reaction AlH2(iPr-amd)* → AlH(iPr-amd)* + H* on Co(0001), iPr-amd: N,N'-diisopropylacetamidinate by r2SCAN+rVV10//rev-vdW-DF2 (remark: this method puts whole depositions too far uphill; its magnetic state may differ from rev-vdW-DF2's) → reaction energy (each species adsorbed separately) -0.06 eV
Ge, V_{Ge}-S_{Ge}, at the measured lattice, charge +1, spin 1/2, about Cs symmetry, nucleus: Ge with 4 Ge at 2.45 to 2.46 Å, 4.16 Å from the atom with the most spin by PBEsol on HSE06 geometries (remark: probably depends on the cell's size; sensitive to the k-mesh) → net spin on the atom (in its Voronoi cell) 0.028 electrons